Computed values

Calculations on PdSi [No. 62] (off-stoichiometric, +0.2 at.% Si) with PBEsol + dilute-defect thermodynamics (remark: the same calculation in r2SCAN missed its lab check on diffusion in compounds; a lower path may exist) yield an effective activation energy of Pd vacancy diffusion along the c axis at 300 °C (formation + migration) of 2.50 eV, an effective activation energy for diffusion along c via the Pd antisite-vacancy pair at 300 °C (formation + migration) of 6.41 eV, an effective activation energy for diffusion along c via the Si antisite-vacancy pair at 300 °C (formation + migration) of 2.18 eV and a total effective activation energy along c for diffusion by vacancy pairs (divacancies) at 300 °C, formation plus migration of 2.62 eV.

Calculations on Al3Pd2 [No. 164] (off-stoichiometric, +0.2 at.% Pd) with PBEsol + dilute-defect thermodynamics (remark: the same calculation in r2SCAN missed its lab check on diffusion in compounds; a lower path may exist) yield an effective activation energy of Pd vacancy diffusion along the c axis at 300 °C (formation + migration) of 3.82 eV, an effective activation energy for diffusion along c via the Al antisite-vacancy pair at 300 °C (formation + migration) of 5.12 eV, an effective activation energy for diffusion along c via the Pd antisite-vacancy pair at 300 °C (formation + migration) of 4.28 eV, a total effective activation energy along c for diffusion by vacancy pairs (divacancies) at 300 °C, formation plus migration of 4.34 eV and an apparent activation energy for diffusion parallel to c by the Pd interstitial mechanism at 300 °C, formation and migration energies combined of 4.69 eV.